Calculated properties

Q: What does MS0 give for a neutral interstitial boron atom in Zr3IrN (space group Cmcm, orthorhombic) (vs. pure elements, 30 atoms/cell) (remark: doubtful: it includes the strain energy of another functional's geometry)?
A: The formation energy E_f is 0.36 eV.

Task: estimate the GGA-PBEsol result for the (010) surface of In3AlN2As2 (space group Cm) (3.6 Å film).
Answer: IP 5.33 eV

Task: estimate the GGA-PBEsol result for Ba2Ti3Se8 (space group C2/m, monoclinic).
Answer: average volume per atom 27.3 Å3/atom

Task: estimate the HSE06 result for MgAg2SnTe3Se (space group Cm, monoclinic).
Answer: formation enthalpy -0.47 eV per atom

Task: estimate the HSE06 result for the neutral indium self-interstitial in ordered InP0.75As0.25 (space group P3m1, trigonal) (32 atoms per supercell).
Answer: computed widest DOS gap near the Fermi level EF 0.399 eV and computed gap between the highest occupied and lowest unoccupied levels 0.000 eV

Q: What does LDA give for ordered AgSnSi0.5Ge0.5Se4 (space group C2, monoclinic) (remark: doubtful: it includes the strain energy of another functional's geometry)?
A: The enthalpy of mixing ΔH_mix from the I-4 end members AgSnSiSe4 and AgSnGeSe4 is 0.103 meV atom⁻¹.

Q: What does SevenNet-0 (machine-learned potential) give for Ag2Cu7 (110) (space group I4/mmm, tetragonal) (t_film = 3.9 Å)?
A: The γ_surf is 1.28 J/m^2.

Task: estimate the LDA result for SrMgAu2Ge2 (space group P-3m1, trigonal).
Answer: formation enthalpy -0.59 eV per atom

Task: estimate the r2SCAN+D3(BJ) result for an arsenic substitutional on nitrogen (next to 3 Ca and 3 Zr) in Ca4Zr3TaN8 (space group R-3m, rhombohedral) (1/16 substitution).
Answer: substitution energy E_sub 4.08 eV

Task: estimate the PBEsol+D3 result for AgHg2GaS2Se2 (space group Cm, monoclinic) (remark: doubtful: it includes the strain energy of another functional's geometry).
Answer: formation enthalpy -0.32 eV per atom

Task: estimate the HSE06 result for PbFCl-type BaFCl (100) (t_film = 4.4 Å).
Answer: IP 8.10 eV

Task: estimate the r²SCAN result for Zr substituting for In in D019 Ti3In (space group P63/mmc) (25% Zr).
Answer: cell parameter a 5.944 angstrom, cell length c 4.774 angstrom, ⟨dNN⟩ (dopant site, 12-fold coordination) 2.962 angstrom and ΔV_atom/V_atom 1.555 %

Task: estimate the r2SCAN+rVV10 result for neutral antisite antimony on the indium sublattice (site 1 of 4) in In4Ga2AsSb5 (space group P3m1, trigonal) (36 atoms per supercell) (remark: doubtful).
Answer: total magnetic moment per cell 0.222 Bohr magnetons and highest spin moment of any atom 0.050 Bohr magnetons

Task: estimate the PBEsol+SOC result for MgCoO3 (space group R-3, rhombohedral).
Answer: highest spin moment of any atom 0.706 Bohr magnetons and maximum absolute site-resolved orbital moment m_orb 0.071 Bohr magnetons

Q: What does r²SCAN give for Sc4WRu5 (110) (space group P4/mmm, tetragonal) (t_film = 8.9 Å)?
A: The γ_surf is 2.19 J/m^2.

Q: What does GGA-PBEsol give for the (11-20) surface of Mn3Fe4 (space group R3m) (6.1 Å film) (remark: not the ground state; doubtful)?
A: The net magnetic moment μ is 1.14 μB per atom.